Computed values

clean amorphous HfO₂ after replacing O with 2 F at 10.0 nm⁻², recoil ejection of HfF from the surface, HfF (bridging ligands included) kicked normal to and out of the surface, 3 Hf-O, 2 Hf-F and 1 F-Hf bonds to the surface, Hf lying 3.39 Å below the top atom, 1.19 nm² lateral cell, 0 K by RPBE on r2SCAN geometries (remark: not checked against measurements; a learned potential made the glass) → frozen-atom removal energy (to take neutral HfF far away with every atom frozen) 17.94 eV
H-terminated Si(110) (initially one H per surface Si) with 7.2 H atoms per nm² replaced by F, recoil ejection of SiF from the surface, whole SiF group kicked along the outward surface normal, 3 Si–Si bonds to the surface, group's Si atom 1.33 Å below the topmost atom, 1.25 nm² cell, 0 K by r2SCAN+rVV10 on r2SCAN geometries (remark: the same calculation in r2SCAN missed its lab check on differences between elements' cohesive energies) → frozen-atom removal energy (to take neutral SiF far away with every atom frozen) 6.67 eV